DFT results

normal Al-O bond near the interface of a-Al<sub>2</sub>O<sub>3</sub> on a-InGa<sub>3</sub>Zn<sub>2</sub>O<sub>8</sub>, 0.1 Å into the amorphous InGa3Zn2O8 from interface 1, total charge 0, reaction: among the atoms of Al-O + H2, a step that breaks In-O and H-H and forms In-H, Zn-O and O-H
functional: RPBE + transition-state theory with a kT/h prefactor
remark: one path at one site in one model; a more direct path may be much lower; not checked against measurements
log10 of the forward rate constant (s⁻¹) from the ZPE-corrected barrier at 125 °C: 2.0
log10 of the forward rate constant (s⁻¹) from the ZPE-corrected barrier at 400 °C: 6.7

regular Si-Si bond near the Si<sub>4</sub>O<sub>5</sub>N<sub>2</sub>/Si(001) interface, 1.0 Å into the Si from interface 1, total charge 0, reaction: among the atoms of Si-Si + HCl, a step that breaks Si-Si and Cl-H and forms Si-H, Si-Cl and Si-H
functional: r2SCAN + transition-state theory with a kT/h prefactor
remark: one path at one site in one model; a more direct path may be much lower; not checked against measurements
log10 of the forward rate constant (s⁻¹) from the ZPE-corrected barrier at 125 °C: 0.7
log10 of the forward rate constant (s⁻¹) from the ZPE-corrected barrier at 400 °C: 5.9
zero-point-corrected log10 of the reverse reaction rate in s⁻¹ at 125 °C: 3.5
zero-point-corrected log10 of the reverse reaction rate in s⁻¹ at 400 °C: 7.6

Si dangling bond bonded to two C atoms and one N atom near the interface between nitrided SiO<sub>2</sub> and 4H-SiC(11-20), 0.6 Å into the 4H-SiC from interface 1, total charge 0, reaction: Si• + NH3 → Si-NH2 + H
functional: RPBE + transition-state theory with a kT/h prefactor
remark: one path at one site in one model; the bonds that change differ from those named; not checked against measurements
log10 of the forward rate constant (s⁻¹) from the ZPE-corrected barrier at 125 °C: -0.9
log10 of the forward rate constant (s⁻¹) from the ZPE-corrected barrier at 400 °C: 5.0

Si dangling bond (Si_2Ge≡Si•) near the interface between nitrided SiO<sub>2</sub> and Si<sub>0.75</sub>Ge<sub>0.25</sub>(110) strained to the Si lattice, 0.9 Å into the Si0.75Ge0.25 from interface 2, total charge 0, reaction: Si• + H2 → Si-H + H
functional: r2SCAN + transition-state theory with a kT/h prefactor
remark: one path at one site in one model; the released atom ends up bonded, not free; the same calculation in HSE06 missed its lab check
log10 of the forward rate constant (s⁻¹) from the ZPE-corrected barrier at 125 °C: 2.0
log10 of the forward rate constant (s⁻¹) from the ZPE-corrected barrier at 400 °C: 6.7
zero-point-corrected log10 of the reverse reaction rate in s⁻¹ at 125 °C: 7.5
zero-point-corrected log10 of the reverse reaction rate in s⁻¹ at 400 °C: 9.9

an O vacancy near the interface of amorphous HfO2 on monolayer WS2, 1.1 Å into the amorphous HfO2 from interface 1, total charge +2, reaction: H in the O vacancy + H on a nearby anion → the vacancy + H2
functional: HISS + transition-state theory with a kT/h prefactor
remark: one path at one site in one model; may include a change elsewhere in the stack; the reactants have a lower arrangement; not checked against measurements
log10 of the forward rate constant (s⁻¹) from the ZPE-corrected barrier at 125 °C: -1.3
log10 of the forward rate constant (s⁻¹) from the ZPE-corrected barrier at 400 °C: 4.7

a regular Zn-O bond near the interface of amorphous SiO2 on amorphous InGaZnO4 (model 2), 0.1 Å into the amorphous SiO2 from interface 1, total charge 0, reaction: Zn-O + H2 → Zn-H + H-O
functional: HISS + transition-state theory with a kT/h prefactor
remark: one path at one site in one model; may include a change elsewhere in the stack; not checked against measurements
log10 of the forward rate constant (s⁻¹) from the ZPE-corrected barrier at 125 °C: -7.1
log10 of the forward rate constant (s⁻¹) from the ZPE-corrected barrier at 400 °C: 1.3
zero-point-corrected log10 of the reverse reaction rate in s⁻¹ at 125 °C: -3.4
zero-point-corrected log10 of the reverse reaction rate in s⁻¹ at 400 °C: 3.5

Si dangling bond bonded to two O atoms and one Si atom near the interface between SiO<sub>2</sub> and Si(110), 1.4 Å into the amorphous SiO2 from interface 1, total charge 0, reaction: Si• + HF → Si-F + H
functional: HISS + transition-state theory with a kT/h prefactor
remark: one path at one site in one model; the released atom ends up bonded, not free; more than one step, with one saddle converged; not checked against measurements
log10 of the forward rate constant (s⁻¹) from the ZPE-corrected barrier at 125 °C: 9.2
log10 of the forward rate constant (s⁻¹) from the ZPE-corrected barrier at 400 °C: 11.0
zero-point-corrected log10 of the reverse reaction rate in s⁻¹ at 125 °C: -7.4
zero-point-corrected log10 of the reverse reaction rate in s⁻¹ at 400 °C: 1.1

regular O atom near the interface of HfO2/SiO2 on Si(001), 1.0 Å into the amorphous SiO2 from interface 1, the upper (001) face of Si against SiO2, total charge +1, reaction: H in a bond of the channel → H on the interface's O
functional: r2SCAN + transition-state theory with a kT/h prefactor
remark: one path at one site in one model; the reactants have a lower arrangement; not checked against measurements
log10 of the forward rate constant (s⁻¹) from the ZPE-corrected barrier at 125 °C: -1.8
log10 of the forward rate constant (s⁻¹) from the ZPE-corrected barrier at 400 °C: 4.5

Ga dangling bond back-bonded to three N atoms near the interface of Si<sub>3</sub>N<sub>4</sub> on the polar faces of GaN, 0.6 Å into the GaN from interface 1, the Ga face, (0001), of GaN against Si3N4, total charge 0, reaction: Ga-H → bare Ga + H on a nearby anion
functional: HSE06 + transition-state theory with a kT/h prefactor
remark: one path at one site in one model; a route with other bond changes is lower; not checked against measurements
log10 of the forward rate constant (s⁻¹) from the ZPE-corrected barrier at 125 °C: -19.7
log10 of the forward rate constant (s⁻¹) from the ZPE-corrected barrier at 400 °C: -6.1
zero-point-corrected log10 of the reverse reaction rate in s⁻¹ at 125 °C: -1.9
zero-point-corrected log10 of the reverse reaction rate in s⁻¹ at 400 °C: 4.4

threefold-coordinated As with a dangling bond (bonded to one Al, one Ga and one In) near the interface of Al2O3 on As-terminated (001) In0.5Ga0.5As, 1.1 Å into the In0.5Ga0.5As from interface 1, the upper As-terminated (001) face of In0.5Ga0.5As against Al2O3, total charge 0, reaction: As• + H2 → As-H + H
functional: HISS + transition-state theory with a kT/h prefactor
remark: one path at one site in one model; the released atom ends up bonded, not free; more than one step, with one saddle converged; not checked against measurements
log10 of the forward rate constant (s⁻¹) from the ZPE-corrected barrier at 125 °C: 3.2
log10 of the forward rate constant (s⁻¹) from the ZPE-corrected barrier at 400 °C: 7.4
zero-point-corrected log10 of the reverse reaction rate in s⁻¹ at 125 °C: -1.7
zero-point-corrected log10 of the reverse reaction rate in s⁻¹ at 400 °C: 4.5

vacant O site near the boundary between non-crystalline HfO<sub>2</sub> and non-crystalline InGa<sub>3</sub>Zn<sub>2</sub>O<sub>8</sub>, 2.6 Å into the amorphous InGa3Zn2O8 from interface 2, total charge +1, reaction: H in the O vacancy → the vacancy + H on a nearby anion
functional: HISS + transition-state theory with a kT/h prefactor
remark: one path at one site in one model; not checked against measurements
log10 of the forward rate constant (s⁻¹) from the ZPE-corrected barrier at 125 °C: -8.1
log10 of the forward rate constant (s⁻¹) from the ZPE-corrected barrier at 400 °C: 0.7

N(Si)2 dangling-bond defect near the interfaces of Si<sub>3</sub>N<sub>4</sub> with the polar faces of Al<sub>0.25</sub>Ga<sub>0.75</sub>N, 2.4 Å into the amorphous Si3N4 from interface 2, the N face, (000-1), of Al0.25Ga0.75N against Si3N4, total charge 0, reaction: N• + H2 → N-H + H
functional: r2SCAN + transition-state theory with a kT/h prefactor
remark: one path at one site in one model; an end point may not be fully relaxed; not checked against measurements
log10 of the forward rate constant (s⁻¹) from the ZPE-corrected barrier at 125 °C: 3.0
log10 of the forward rate constant (s⁻¹) from the ZPE-corrected barrier at 400 °C: 7.3

O vacancy close to the o-HfO<sub>2</sub>(100)/a-SiO<sub>2</sub> heterointerface, 0.3 Å into the orthorhombic HfO2 from interface 1, total charge +1, reaction: H in the O vacancy → the vacancy + H on a nearby anion
functional: HISS + transition-state theory with a kT/h prefactor
remark: one path at one site in one model; not checked against measurements
log10 of the forward rate constant (s⁻¹) from the ZPE-corrected barrier at 125 °C: -3.9
log10 of the forward rate constant (s⁻¹) from the ZPE-corrected barrier at 400 °C: 3.2
zero-point-corrected log10 of the reverse reaction rate in s⁻¹ at 125 °C: 4.1
zero-point-corrected log10 of the reverse reaction rate in s⁻¹ at 400 °C: 7.9

Si DB with N_2O backbonding near the Si<sub>2</sub>N<sub>2</sub>O/Si(001) interface, 3.5 Å into the amorphous Si2N2O from interface 1, total charge 0, reaction: Si-H + HF → Si-F + H2
functional: r2SCAN + transition-state theory with a kT/h prefactor
remark: one path at one site in one model; not checked against measurements
log10 of the forward rate constant (s⁻¹) from the ZPE-corrected barrier at 125 °C: -3.3
log10 of the forward rate constant (s⁻¹) from the ZPE-corrected barrier at 400 °C: 3.6

near-interface Ge dangling bond with three Ge back-bonds at GeO<sub>2</sub>/Ge(001), 1.5 Å into the Ge from interface 2, total charge 0, reaction: Ge-H → bare Ge + H in a nearby bond
functional: HISS + transition-state theory with a kT/h prefactor
remark: one path at one site in one model; not checked against measurements
log10 of the forward rate constant (s⁻¹) from the ZPE-corrected barrier at 125 °C: -15.5
log10 of the forward rate constant (s⁻¹) from the ZPE-corrected barrier at 400 °C: -3.6
zero-point-corrected log10 of the reverse reaction rate in s⁻¹ at 125 °C: 4.0
zero-point-corrected log10 of the reverse reaction rate in s⁻¹ at 400 °C: 7.9

an O vacancy near the interface of orthorhombic Hf0.5Zr0.5O2(100) on amorphous SiO2, 1.8 Å into the orthorhombic Hf0.5Zr0.5O2 from interface 1, total charge 0, reaction: the O vacancy + H2 → 2 H on its cations
functional: RPBE + transition-state theory with a kT/h prefactor
remark: one path at one site in one model; not checked against measurements
log10 of the forward rate constant (s⁻¹) from the ZPE-corrected barrier at 125 °C: 5.8
log10 of the forward rate constant (s⁻¹) from the ZPE-corrected barrier at 400 °C: 8.9
zero-point-corrected log10 of the reverse reaction rate in s⁻¹ at 125 °C: -4.5
zero-point-corrected log10 of the reverse reaction rate in s⁻¹ at 400 °C: 2.8

three-coordinated Ge defect (2 × Ge, 1 × O neighbors) near the interface of Ge(001) with Al<sub>2</sub>O<sub>3</sub>, 0.3 Å into the Ge from interface 2, the lower (001) face of Ge against Al2O3, total charge +1, reaction: among the atoms of Ge-H + H in a bond of the channel, a step that breaks Ge-H, Ge-H, Ge-H and O-Al and forms Ge-H, Ge-Ge and O-H
functional: r2SCAN + transition-state theory with a kT/h prefactor
remark: one path at one site in one model; a more direct path may be much lower; more than one step, with one saddle converged; not checked against measurements
log10 of the forward rate constant (s⁻¹) from the ZPE-corrected barrier at 125 °C: 10.3
log10 of the forward rate constant (s⁻¹) from the ZPE-corrected barrier at 400 °C: 11.6
zero-point-corrected log10 of the reverse reaction rate in s⁻¹ at 125 °C: -14.4
zero-point-corrected log10 of the reverse reaction rate in s⁻¹ at 400 °C: -3.0

an O vacancy near the interface of amorphous Al2O3 on amorphous InGaZnO4, 1.4 Å into the amorphous Al2O3 from interface 2, total charge +2, reaction: H in the O vacancy + H on a nearby anion → the vacancy + H2
functional: r2SCAN + transition-state theory with a kT/h prefactor
remark: one path at one site in one model; the start differs between HSE06 and r2SCAN; not checked against measurements
log10 of the forward rate constant (s⁻¹) from the ZPE-corrected barrier at 125 °C: -2.2
log10 of the forward rate constant (s⁻¹) from the ZPE-corrected barrier at 400 °C: 4.2

vacant O site near the boundary between non-crystalline HfO<sub>2</sub> and non-crystalline In<sub>3</sub>GaZn<sub>2</sub>O<sub>8</sub>, 0.5 Å into the amorphous In3GaZn2O8 from interface 2, total charge +1, reaction: H in the O vacancy → the vacancy + H on a nearby anion
functional: HSE06 + transition-state theory with a kT/h prefactor
remark: one path at one site in one model; not checked against measurements
log10 of the forward rate constant (s⁻¹) from the ZPE-corrected barrier at 125 °C: -4.3
log10 of the forward rate constant (s⁻¹) from the ZPE-corrected barrier at 400 °C: 3.0

Si• with Ge, O and Si back bonds near the interface of HfO<sub>2</sub>/SiO<sub>2</sub> on Si<sub>0.75</sub>Ge<sub>0.25</sub>(001) coherently strained to Si, 0.6 Å into the Si0.75Ge0.25 from interface 1, the upper (001) face of Si0.75Ge0.25 against SiO2, total charge 0, reaction: among the atoms of Si-Cl + H2O, a step that breaks Si-Cl and O-H and forms Si-O, Hf-Cl and O-H
functional: HISS + transition-state theory with a kT/h prefactor
remark: one path at one site in one model; a more direct path may be much lower; not checked against measurements
log10 of the forward rate constant (s⁻¹) from the ZPE-corrected barrier at 125 °C: -10.7
log10 of the forward rate constant (s⁻¹) from the ZPE-corrected barrier at 400 °C: -0.8
zero-point-corrected log10 of the reverse reaction rate in s⁻¹ at 125 °C: -38.6
zero-point-corrected log10 of the reverse reaction rate in s⁻¹ at 400 °C: -17.3

near-interfacial V_O center in the Al<sub>2</sub>O<sub>3</sub> (amorphous)/β-Ga<sub>2</sub>O<sub>3</sub>(-201) stack, 1.1 Å into the amorphous Al2O3 from interface 1, total charge +1, reaction: H in the O vacancy → the vacancy + H on a nearby anion
functional: HSE06 + transition-state theory with a kT/h prefactor
remark: one path at one site in one model; not checked against measurements
log10 of the forward rate constant (s⁻¹) from the ZPE-corrected barrier at 125 °C: -13.0
log10 of the forward rate constant (s⁻¹) from the ZPE-corrected barrier at 400 °C: -2.2

an O vacancy near the interface of amorphous HfO2 on amorphous Al2O3, 1.9 Å into the amorphous Al2O3 from interface 1, total charge +1, reaction: H in the O vacancy → the vacancy + H on a nearby anion
functional: r2SCAN + transition-state theory with a kT/h prefactor
remark: one path at one site in one model; not checked against measurements
log10 of the forward rate constant (s⁻¹) from the ZPE-corrected barrier at 125 °C: -29.3
log10 of the forward rate constant (s⁻¹) from the ZPE-corrected barrier at 400 °C: -11.8
zero-point-corrected log10 of the reverse reaction rate in s⁻¹ at 125 °C: 2.9
zero-point-corrected log10 of the reverse reaction rate in s⁻¹ at 400 °C: 7.2

regular Ga-O bond near the interface of Al2O3 on Ga-terminated GaAs(001), 0.6 Å into the amorphous Al2O3 from interface 1, the upper cation-terminated (001) face of GaAs against Al2O3, total charge 0, reaction: Ga-O + H2 → Ga-H + H-O
functional: HISS + transition-state theory with a kT/h prefactor
remark: one path at one site in one model; not checked against measurements
log10 of the forward rate constant (s⁻¹) from the ZPE-corrected barrier at 125 °C: 0.8
log10 of the forward rate constant (s⁻¹) from the ZPE-corrected barrier at 400 °C: 6.0
zero-point-corrected log10 of the reverse reaction rate in s⁻¹ at 125 °C: 6.6
zero-point-corrected log10 of the reverse reaction rate in s⁻¹ at 400 °C: 9.4

Si dangling bond (backed by two O and one Ge) near the interface of SiO2 on Ge(001), 1.1 Å into the amorphous SiO2 from interface 2, total charge +1, reaction: Si-H + H on an anion → bare Si + H2
functional: HSE06 + transition-state theory with a kT/h prefactor
remark: one path at one site in one model; the bonds that change differ from those named; the reactants have a lower arrangement; this method missed its lab check
log10 of the forward rate constant (s⁻¹) from the ZPE-corrected barrier at 125 °C: 6.8
log10 of the forward rate constant (s⁻¹) from the ZPE-corrected barrier at 400 °C: 9.5

an S vacancy near the interface of amorphous SiO2 on monolayer MoS2, 1.5 Å into the monolayer MoS2 from interface 1, total charge +1, reaction: H in the S vacancy → the vacancy + H on a nearby anion
functional: HSE06+D3(BJ) + transition-state theory with a kT/h prefactor
remark: one path at one site in one model; may include a change elsewhere in the stack; not checked against measurements
log10 of the forward rate constant (s⁻¹) from the ZPE-corrected barrier at 125 °C: -8.8
log10 of the forward rate constant (s⁻¹) from the ZPE-corrected barrier at 400 °C: 0.3
zero-point-corrected log10 of the reverse reaction rate in s⁻¹ at 125 °C: -1.9
zero-point-corrected log10 of the reverse reaction rate in s⁻¹ at 400 °C: 4.4

near-interface N dangling bond with three Ga back bonds for SiO<sub>2</sub> on polar-oriented GaN, 0.8 Å into the GaN from interface 2, the N face, (000-1), of GaN against SiO2, total charge 0, reaction: N• + H2 → N-H + H
functional: r2SCAN + transition-state theory with a kT/h prefactor
remark: one path at one site in one model; a higher saddle may be missing; not checked against measurements
log10 of the forward rate constant (s⁻¹) from the ZPE-corrected barrier at 125 °C: 4.3
log10 of the forward rate constant (s⁻¹) from the ZPE-corrected barrier at 400 °C: 8.0
zero-point-corrected log10 of the reverse reaction rate in s⁻¹ at 125 °C: 0.6
zero-point-corrected log10 of the reverse reaction rate in s⁻¹ at 400 °C: 5.8

Si• with Ge, O and Si back bonds near the interface of HfO<sub>2</sub>/SiO<sub>2</sub> on Si<sub>0.5</sub>Ge<sub>0.5</sub>(001) coherently strained to Si, 0.4 Å into the Si0.5Ge0.5 from interface 4, the lower (001) face of Si0.5Ge0.5 against SiO2, total charge +1, reaction: Si-H + H in a bond of the channel → bare Si + H2
functional: HSE06 + transition-state theory with a kT/h prefactor
remark: one path at one site in one model; this method missed its lab check
log10 of the forward rate constant (s⁻¹) from the ZPE-corrected barrier at 125 °C: -1.5
log10 of the forward rate constant (s⁻¹) from the ZPE-corrected barrier at 400 °C: 4.6
zero-point-corrected log10 of the reverse reaction rate in s⁻¹ at 125 °C: 2.3
zero-point-corrected log10 of the reverse reaction rate in s⁻¹ at 400 °C: 6.8

vacant O site near the boundary between non-crystalline HfO<sub>2</sub> and non-crystalline InGaZn<sub>4</sub>O<sub>7</sub>, 1.8 Å into the amorphous InGaZn4O7 from interface 1, total charge +1, reaction: H in the O vacancy → the vacancy + H on a nearby anion
functional: r2SCAN + transition-state theory with a kT/h prefactor
remark: one path at one site in one model; not checked against measurements
log10 of the forward rate constant (s⁻¹) from the ZPE-corrected barrier at 125 °C: -1.8
log10 of the forward rate constant (s⁻¹) from the ZPE-corrected barrier at 400 °C: 4.4

vacant O site near the boundary between non-crystalline HfO<sub>2</sub> and non-crystalline InGaZnO<sub>4</sub>, 1.1 Å into the amorphous HfO2 from interface 1, total charge +1, reaction: H in the O vacancy → the vacancy + H on a nearby anion
functional: HSE06 + transition-state theory with a kT/h prefactor
remark: one path at one site in one model; an end point may not be fully relaxed; may include a change elsewhere in the stack; not checked against measurements
log10 of the forward rate constant (s⁻¹) from the ZPE-corrected barrier at 125 °C: -20.3
log10 of the forward rate constant (s⁻¹) from the ZPE-corrected barrier at 400 °C: -6.5

regular Hf-O bond near the interface of amorphous HfO2 on monolayer MoS2, 2.1 Å into the amorphous HfO2 from interface 1, total charge 0, reaction: Hf-O + H2 → Hf-H + H-O
functional: HISS + transition-state theory with a kT/h prefactor
remark: one path at one site in one model; not checked against measurements
log10 of the forward rate constant (s⁻¹) from the ZPE-corrected barrier at 125 °C: 4.4
log10 of the forward rate constant (s⁻¹) from the ZPE-corrected barrier at 400 °C: 8.1
zero-point-corrected log10 of the reverse reaction rate in s⁻¹ at 125 °C: 10.1
zero-point-corrected log10 of the reverse reaction rate in s⁻¹ at 400 °C: 11.5

a Ga dangling bond (backed by three N) near the interface of SiO2 on the polar faces of Al0.25Ga0.75N, 0.6 Å into the Al0.25Ga0.75N from interface 1, the metal face, (0001), of Al0.25Ga0.75N against SiO2, total charge 0, reaction: Ga• + H2 → Ga-H + H
functional: HISS + transition-state theory with a kT/h prefactor
remark: one path at one site in one model; the H2 is bound to the site; the released atom ends up bonded, not free; not checked against measurements
log10 of the forward rate constant (s⁻¹) from the ZPE-corrected barrier at 125 °C: 1.0
log10 of the forward rate constant (s⁻¹) from the ZPE-corrected barrier at 400 °C: 6.1
zero-point-corrected log10 of the reverse reaction rate in s⁻¹ at 125 °C: 2.4
zero-point-corrected log10 of the reverse reaction rate in s⁻¹ at 400 °C: 6.9

three-coordinated Si defect (2 × Si, 1 × O neighbors) near the interface of Si(001) with Al<sub>2</sub>O<sub>3</sub>, 0.6 Å into the Si from interface 1, the upper (001) face of Si against Al2O3, total charge 0, reaction: Si-H → H in one of that atom's back bonds
functional: r2SCAN + transition-state theory with a kT/h prefactor
remark: one path at one site in one model; the same calculation in HSE06 missed its lab check
log10 of the forward rate constant (s⁻¹) from the ZPE-corrected barrier at 125 °C: -11.5
log10 of the forward rate constant (s⁻¹) from the ZPE-corrected barrier at 400 °C: -1.3